Formula; Symmetry; Case; Method; Remark; Result; measured
β-Si₃N₄; -; initial space group P63/m; PBE+D3; -; calculated band gap 4.15 eV; Si3N4 (amorphous): band gap 5.0 eV (stoichiometric)
monoclinic Zr₃HfSi₄; Pm; constrained to the HfTi₃Si₄ lattice; WC; -; density of states within about 0.2 eV of the Fermi level 0.225 states/eV per atom; -
monoclinic InTlMg₁₀; C2; -; PBE+D3(BJ); -; density of states within about 0.4 eV of the Fermi level 0.353 states/eV per atom; -
hexagonal SnWTe₄; P6̄m2; -; rev-vdW-DF2; -; lowest optical phonon at the zone centre (negative if imaginary) 12.63 cm⁻¹; -
rhombohedral AlGaNSb; R3m; at p = 4 GPa; LAK; -; density of states within about 0.2 eV of the Fermi level 0.209 states/eV per atom; -
Ga2NP; P3m1; -; DFT (r2SCAN); -; density of states within about 0.2 eV of the Fermi level 0.062 states/eV per atom; -
tetragonal MoCoSi₂; P4/mmm; -; PET-OMat-S (machine-learned potential); -; formation energy -0.28 eV per atom; -
trigonal ZnHgO₂; P3m1; -; SevenNet-l3i5 (machine-learned potential); -; formation energy -0.74 eV per atom; -
tetragonal Al₂RuCo; P4/mmm; uniaxially strained by -3% along [001]; MACE-MPA-0 (machine-learned potential); without LO-TO splitting; highest zone-center phonon frequency 392 cm⁻¹; -
tetragonal Mn₃Fe₁₃; P4/mmm; (001) in-plane biaxial strain of +0.75%; MACE-MPA-0 (machine-learned potential); -; volume 11.6 Å³ per atom; -
tetragonal Al₂NiPt; P4/mmm; +3.38% shear deformation between [010] and [001]; DFT (r2SCAN); -; "density of states within about 0.2 eV of the Fermi level 0.363 states/eV per atom; mean Fermi velocity 7.913 10⁵ m/s; energy relative to the unstrained cell 5.091 meV/atom; shear stress 3.726 GPa"; -
Hg2Zn6S7Se; P3m1; -1% biaxial strain in the (11-20) plane; SevenNet-0 (machine-learned potential); -; "energy relative to the unstrained cell 1.375 meV/atom; mean in-plane stress, positive in tension -0.990 GPa"; -
1T-HfSe₂; P3̄m1; -1.5% biaxial strain in (0001), no Poisson relaxation; PBE+D3(BJ); -; "mean distance to the nearest neighbour 2.654 Å; shortest distance from Hf to its first shell of neighbours 2.654 Å; longest distance from Hf to its first shell of neighbours 2.654 Å"; -
inverse perovskite PbBa₃O; Pm3̄m; -; PBE+D3(BJ); -; "shear modulus (Hill average) 27.14 GPa; Young's modulus (Hill average) 65.39 GPa; elastic constant C11 70.43 GPa; elastic constant C12 20.13 GPa; elastic constant C44 28.56 GPa; Poisson's ratio (Hill average) 0.205"; -
trigonal ZrCu₂P₂; P3̄m1; uniaxially strained by -2.4% along [0001]; DFT (PBEsol); -; "lattice constant a 3.797 Å; lattice constant c 5.938 Å; density 6.276 g/cm³; mean distance to the nearest neighbour 2.349 Å; shortest distance from Cu to its first shell of neighbours 2.271 Å; longest distance from Cu to its first shell of neighbours 2.338 Å"; -
trigonal AlAsO₄; P3₂21; -; DFT (PBEsol); without LO-TO splitting; highest zone-center phonon frequency 995 cm⁻¹; -
monoclinic ZnCd₂MgTe₄; Pm; at p = 3 GPa; DFT (r2SCAN); -; volume 31.1 Å³ per atom; -
orthorhombic MoNb₃S₈; Pmm2; -; vdW-DF-C09; -; volume 18.5 Å³ per atom; -
orthorhombic Co₄Pd₂PtMn; Pmmm; -; LDA (VWN); -; "density of states at the Fermi level 1.319 states/eV per atom; spin polarisation near the Fermi level -60.07 %; largest spin moment on one atom 3.178 μB"; -
NbSe2; -; sheet, +1% uniaxial strain in its plane, at right angles to a shortest lattice vector; optB88-vdW; -; work function 5.71 eV; -
Ag2H2OS; Pm; -; DFT (PBEsol); -; "lattice constant b 4.166 Å; lattice constant c 4.813 Å; density 5.322 g/cm³; mean distance to the nearest neighbour 1.544 Å; β of the conventional cell 97.35 °"; -
tetragonal Cr₂SSe; P4mm; -; PBE+D3(BJ); -; formation energy -0.40 eV per atom; -
CsNaPb2Br6; P4/mmm; at 1 GPa; PET-MAD-S 1.6 (machine-learned potential); -; volume 39.4 Å³ per atom; -
Ge₂CO₂; -; nanosheet, biaxial in-plane strain ε = -3%; DFT (PBEsol); -; lowest optical phonon at the zone centre (negative if imaginary) 158.0 cm⁻¹; -
orthorhombic Zr₃HfCN₃; Amm2; uniaxially strained by -1.2% along [001]; DFT (r2SCAN); -; "density of states within about 0.2 eV of the Fermi level 0.255 states/eV per atom; energy relative to the unstrained cell 2.889 meV/atom; uniaxial stress, positive in tension -6.643 GPa"; -
trigonal VTa₂C₃; P3̄m1; -; DFT (PBE); -; volume 10.5 Å³ per atom; -
rhombohedral AgScSe₂; R3m; -; DFT-LDA; -; mean electron effective mass 0.61 electron masses; -
orthorhombic GeSi₃O₈; Cmmm; (010) in-plane biaxial strain of +1.5%; PBEsol+D3(BJ); -; calculated band gap 3.20 eV; -
GaP; -; (001) in-plane biaxial strain of -1%; HSE06@PBE; -; calculated band gap 2.20 eV; unstrained GaP (zincblende, F-43m): band gap 2.27 eV (300 K)
cubic Zn₃MgSe₄; Pm3̄m; -; SevenNet-0 (machine-learned potential); without LO-TO splitting; highest zone-center phonon frequency 225 cm⁻¹; -
orthorhombic NbZrPbBaO₆; Pmm2; -; SevenNet-l3i5 (machine-learned potential); without LO-TO splitting; highest zone-center phonon frequency 639 cm⁻¹; -
tetragonal Li₃AsTe₄; I4̄2m; -; DFT (PBE); -; formation energy -0.47 eV per atom; -